First-principles data

Cs2AuCuSe2 (space group No. 12), neutral Au antisite on the Cs site, 36-atom simulation cell
functional: r²SCAN
calculated largest energy gap near the Fermi level: 1.756 eV
calculated HOMO-LUMO energy gap ΔEHL: 1.756 eV

Tl2ZnSiTe4 (100) (space group No. 121), d_slab = 12.5 Å
functional: r²SCAN
surface energy per unit area: 0.19 J m-2

ZnTiN2 (space group No. 122), neutral Ti antisite on the Zn site, relative to the pure elements, supercell of 40 atoms
functional: SevenNet-l3i5 (machine-learned potential)
E_form: -1.95 eV

ZrPd14Sn (space group No. 123), neutral missing Pd atom (site 3 of 5), 32-atom simulation cell
functional: HSE
density of electronic states g(E) within roughly 0.4 eV on either side of the Fermi level: 0.589 states/eV per atom

ordered Sn0.125Ge0.875 (space group No. 146), As incorporated on the Ge sublattice (site 1 of 3), substitution level 1/28
functional: HSE
density of electronic states g(E) within roughly 0.4 eV on either side of the Fermi level: 0.202 states/eV per atom

K5AuCl4 (space group No. 12)
functional: GGA-PBEsol
remark: without LO-TO splitting
highest Γ-point phonon frequency: 158 cm⁻¹

Ba4Sr2Ca3 (space group No. 12)
functional: MS1
density of electronic states g(E) within roughly 0.2 eV on either side of the Fermi level: 1.518 states/eV per atom

LuScCu2O2Se2 (space group P4mm)
functional: GGA-PBEsol
unit-cell parameter a: 3.716 Å
c: 8.598 Å

NaAgO (space group No. 67), neutral Ag self-interstitial, 24-atom simulation cell
functional: mBJ
calculated largest energy gap near the Fermi level: 1.487 eV
calculated HOMO-LUMO energy gap ΔEHL: 0.000 eV

BeGePAs (space group No. 24), C incorporated on the P sublattice, substitution level 1/16
functional: HSE
calculated largest energy gap near the Fermi level: 1.354 eV
calculated HOMO-LUMO energy gap ΔEHL: 0.000 eV

Zr4N3 (100) (space group No. 139), d_slab = 6.8 Å
functional: r2SCAN+D3(BJ)
WF: 2.62 eV

BaZnSe2 (space group No. 84)
functional: LDA
remark: doubtful: it includes the strain energy of another functional's geometry
ΔEf: -1.27 eV/atom